Simulation summary

a-SiO₂ with an OH site density of 4.1 sites/nm², HfCl4 adsorbed on a full inhibitor layer of (3-aminopropyl)triethoxysilane (bound by APTES + H* → SiC7H18NO2* + C2H6O; 1.4 per nm²), less one molecule per cell,, slab cell with a surface area of 1.45 nm² | transition-state theory on r2SCAN+rVV10 (remark: not checked against measurements; one patch of a glass that a learned potential made; the slab has a lower form; with estimated vibrations) | kB T² d ln k_des/dT for molecular desorption at 250 °C 1.76 eV | log10 of the attempt frequency for molecular desorption in s⁻¹ at 250 °C 17.0 | log10 of the rate coefficient for molecular desorption in s⁻¹ at 150 °C -4.0 | log10 of the rate coefficient for molecular desorption in s⁻¹ at 250 °C 0.0 | log10 of the rate coefficient for molecular desorption in s⁻¹ at 350 °C 2.7
amorphous Si₃N₄ surface with 4.3 NH₂ nm⁻² and 4.3 NH nm⁻², dicarbonyl(methylcyclopentadienyl)(nitrosyl)molybdenum adsorbed on a full inhibitor layer of acetylacetone (enol) (bound by Hacac + NH2* → C5H7O2* + NH3; 3.4 per nm²), less one molecule per cell,, slab cell with a surface area of 1.16 nm² | transition-state theory on optB88-vdW//r2SCAN+rVV10 (remark: not checked against measurements; one patch of a glass that a learned potential made; the slab has a lower form; with estimated vibrations) | kB T² d ln k_des/dT for molecular desorption at 250 °C 0.92 eV | log10 of the rate coefficient for molecular desorption in s⁻¹ at 150 °C 6.9 | log10 of the rate coefficient for molecular desorption in s⁻¹ at 250 °C 9.1 | log10 of the rate coefficient for molecular desorption in s⁻¹ at 350 °C 10.5